Computed values

formula, space group, method, result
NaLa6OsI12, R-3, r2SCAN+rVV10, calculated bandgap 0.83 eV
Cu2InAlSe2S2, "P1, #1", HSE06, calculated lowest direct bandgap 1.73 eV; bandgap calculated with spin–orbit coupling (SOC) 1.72 eV
Ca3Cu3Ga8, "Immm, #71", r2SCAN, "ε″ (interband, 3 eV) 17; ε″ (interband, 5 eV) 5.9"
Gd5Tc2O12, "C2/m, #12", r2SCAN, O 2p orbital occupancy per atom 4.9; occupied O 2p band center relative to the valence band maximum -3.39 eV